Computed values

FeAlO3 in Pna21
functional: r2SCAN+U
mean electron mass: 15.00 electron masses